DFT results

Sc2RuAgC in P4/mmm, Fe substituting for Ru, 1 in 6 by hybrid DFT (HSE06) -> electronic density of states near the Fermi level (within about 0.4 eV) 0.390 states/eV per atom, electron spin polarization in an energy window around E_F -4.34 %, total spin magnetic moment of the cell 1.516 Bohr magnetons, largest on-site spin moment 2.420 Bohr magnetons
NbRh₂Pt in P4/mmm, #123, Rh_Nb⁰ defect, 32-site supercell by DFT (r2SCAN) -> electronic density of states near the Fermi level (within about 0.4 eV) 0.794 states/eV per atom